Calculated properties

With DFT (PBEsol), we obtain for GeAl2 (P-3m1) a lowest optical phonon at the zone centre (negative if imaginary) of 65.36 cm⁻¹.